At the DFT-r2SCAN level, La2Rh4AgSb3 (space group P-4m2) shows an a of 4.398 Å and a c lattice constant of 11.00 Å.